{"formula": "Ga2 In1 Se2 Te1", "sg": "P3m1, #156", "case": "substitutional P on the Te site (site 2 of 2), 1/8 substitution", "xc": "rVV10", "remark": "doubtful", "total magnetization of the cell [μB]": 0.321, "maximum site-projected spin moment [μB]": 0.034}
{"formula": "Cl1 Na1 O2", "sg": "C2/c, #15", "case": "substitutional Se on the Cl site, 1/6 substitution", "xc": "TM", "total magnetization of the cell [μB]": 1, "maximum site-projected spin moment [μB]": 0.332}
{"formula": "beta1-K2ThF6", "case": "substitutional O on the F site (10-fold site), doped with 8.33% oxygen", "xc": "r²SCAN", "total magnetization of the cell [μB]": 1, "maximum site-projected spin moment [μB]": 0.900}
{"formula": "intermetallic FeCoNiAl", "sg": "F-43m, #216", "case": "neutral Ni-on-Al antisite, 32-atom simulation cell", "xc": "HSE06", "remark": "doubtful", "total magnetization of the cell [μB]": 45}
{"formula": "Y2VO5", "sg": "C2/c", "case": "S substituting for O (site 2 of 5), 1 in 20", "xc": "PBEsol", "total magnetization of the cell [μB]": 4, "maximum site-projected spin moment [μB]": 0.864}
{"formula": "C1 N4 Si2", "sg": "Aea2, #41", "case": "substitutional Ir on the Si site, doped with 25% iridium", "xc": "PBEsol", "total magnetization of the cell [μB]": 0.967, "maximum site-projected spin moment [μB]": 0.351}
{"formula": "hafnium vanadium telluride Hf2VTe6", "sg": "P-1, #2", "case": "substitutional Cr on the vanadium site, 1/4 substitution", "xc": "HISS", "total magnetization of the cell [μB]": 7.763, "maximum site-projected spin moment [μB]": 3.517}
{"formula": "antifluorite Mg2Ge", "sg": "Fm-3m", "case": "Cr substituting for Mg, 1 in 32", "xc": "PBEsol", "total magnetization of the cell [μB]": 4, "maximum site-projected spin moment [μB]": 3.579}